Simulation summary

## yttrium fluoride, diffusion of interstitial Cu, orthorhombic, +2 charge state, unpaired electrons: 1
HSE06 results
remark: this method missed its lab check
[0 1 0] migration barrier: 1.71 eV

## silicon carbide, diffusion of interstitial Zr, 3C, +2 charge state
CCSD(T) embedded in RPA+ results
remark: If the spin changes on the way, to 2 unpaired electrons, the barrier in r2SCAN could be as low as 1.84 eV; HSE06's own value at that k-point differs by 0.58 eV from that with the cell's usual sampling, so the defect's levels disperse or its state differs; The region's orbitals weren't clearly set apart from the rest in both structures, so the two regions may not be alike; this method missed its lab check
barrier to long-range migration in 3D: 2.04 eV

## scandia, diffusion of interstitial H, bixbyite, -1 charge state
RPA+ on r2SCAN's orbitals results
remark: this method missed its lab check
barrier to long-range migration in 3D: 1.59 eV

## hafnia (space group No. 29), diffusion of interstitial Ag, polar orthorhombic, neutral, unpaired electrons: 1
HSE06 results
[0 0 1] migration barrier: 1.20 eV

## ZrSiO4 (space group I41/amd), Cr migration by the interstitial mechanism, zircon-type, charge +3, unpaired electrons: 3
r2SCAN results
[0 0 1] migration barrier: 1.35 eV
upper limit of the migration energy for three-dimensional diffusion: 2.74 eV

## strontium pyroantimonate weberite, Sr vacancy (v_{Sr}) diffusion, ion charge: 2, path: the easiest
HSE06 on a learned potential's paths results
migration energy ΔE_m: 1.71 eV

## aluminum oxide, diffusion of interstitial Pt, corundum, neutral
r2SCAN results
remark: r2SCAN's barrier changed by +0.32 eV from the smaller supercell to the larger, so it may not be converged in the cell's size; this method missed its lab check
barrier to long-range migration in 3D: 1.25 eV

## Y2O3, O migration by the vacancy mechanism, bixbyite, charge +2
CCSD(T) embedded in RPA+ results
remark: not checked against measurements
hopping barrier ΔE_m for the second-shortest site-to-site jump (2.93 Å): 1.24 eV

## boron nitride, diffusion of interstitial H, hexagonal, -1 charge state
HSE06 results
remark: this method missed its lab check
E_m in the (0 0 1) plane: 0.39 eV

## LaAlO3, Ni migration by the interstitial mechanism, rhombohedral, charge +2
CCSD(T) embedded in RPA+ results
remark: At the highest saddle the closed shell isn't the lowest electronic state; If the spin changes on the way, to 2 unpaired electrons, the barrier in r2SCAN could be as low as 2.36 eV; If the spin changes on the way, to 2 unpaired electrons, the barrier in HSE06 could be as low as 2.08 eV; The program warned of embedding_open_shell_cut; this method missed its lab check
[1 2 -1] migration barrier: 3.24 eV

## ZnTe (space group F-43m), V migration by the interstitial mechanism, zinc-blende, charge 0, unpaired electrons: 3
HSE06 results
remark: The search reached its limit of time before it had tried every likely hop, so a lower path is likelier than usual; In r2SCAN, at the highest saddle, a mostly filled level lies 0.31 eV above the host's conduction edge, so with that method's gap the defect may not hold this charge there; If the spin changes on the way, to 5 unpaired electrons, the barrier in r2SCAN could be as low as 0.73 eV; If the spin changes on the way, to 5 unpaired electrons, the barrier in HSE06 could be as low as 0.82 eV
E_mig for 3D diffusion: 0.97 eV

## ZrTi5Al3 (space group No. 193), diffusion of interstitial Ti, path: the easiest
r2SCAN on a learned potential's paths results
migration energy ΔE_m: 0.16 eV

## gallium nitride, diffusion of interstitial Br, wurtzite, +1 charge state
r2SCAN results
remark: In r2SCAN a form with the displaced host atom further from the guest, or the host further rearranged, lies up to 0.2 eV below the lowest compact form; this method missed its lab check
E_m in the (0 0 1) plane: 1.14 eV

## silicon nitride, diffusion of interstitial Pd, β-phase, neutral
RPA+ on r2SCAN's orbitals results
remark: this method missed its lab check
[0 0 1] migration barrier: 0.23 eV

## ordered Si0.5Ge0.5, diffusion of interstitial Ar, ordered zinc-blende, neutral
RPA+ on r2SCAN's orbitals results
barrier to long-range migration in 3D: 1.42 eV

## boron arsenide, diffusion of interstitial Zn, zinc-blende, neutral
RPA+ on r2SCAN's orbitals results
remark: In r2SCAN a form with the displaced host atom further from the guest, or the host further rearranged, lies up to 0.3 eV below the lowest compact form; this method missed its lab check
barrier to long-range migration in 3D: 0.72 eV

## Y8Sn5Sb (space group I-4), Y migration by the interstitial mechanism, path: the easiest
r2SCAN on a learned potential's paths results
migration energy ΔE_m: 1.05 eV

## Ca2Ge7O16 (space group No. 117), Ca vacancy (v_{Ca}) diffusion, ion charge: 2, path: the easiest
r2SCAN on a learned potential's paths results
migration energy ΔE_m: 1.33 eV

## CdGaSbS (space group No. 160), diffusion of interstitial S, path: the easiest
HSE06 on a learned potential's paths results
migration energy ΔE_m: 0.43 eV

## gallium(III) oxide (space group No. 12), diffusion of Ga-site Al via Ga vacancies, β-phase, -3 charge state
r2SCAN results
remark: r2SCAN's barrier changed by -0.31 eV from the smaller supercell to the larger, so it may not be converged in the cell's size
[0 1 0] migration barrier: 2.20 eV
highest transition state energy for dopant hopping: 2.20 eV
(0 0 1) in-plane migration barrier (upper bound): 2.75 eV
upper limit of the migration energy for three-dimensional diffusion: 2.77 eV

## GaSb, Mn migration by the interstitial mechanism, zinc-blende, charge +1, unpaired electrons: 4
RPA+ on HSE06's orbitals results
barrier to long-range migration in 3D: 0.24 eV

## scheelite calcium tungstate, Ca vacancy (v_{Ca}) diffusion, ion charge: 2, path: the easiest
HSE06 on a learned potential's paths results
migration energy ΔE_m: 1.79 eV

## zinc oxide (space group No. 186), diffusion of interstitial Li, wurtzite, +1 charge state
HSE06 results
[0 0 1] migration barrier: 0.65 eV

## lithium tantalate, diffusion of interstitial B, rhombohedral, +3 charge state
RPA+ on HSE06's orbitals results
remark: this method missed its lab check
[1 2 -1] migration barrier: 1.21 eV